First-principles data

Task: estimate the r2SCAN result for trigonal intermetallic Hf₂TaMn₃ [P-3m1, no. 164].
Answer: formation energy 0.00 eV atom⁻¹